DFT results

* monoclinic TiTaO<sub>4</sub> (titanium tantalum oxide) (P2<sub>1</sub>/c, #14), (010) slab, thickness t = 9.4 Å: PBEsol (remark: doubtful) electron affinity χ 4.42 eV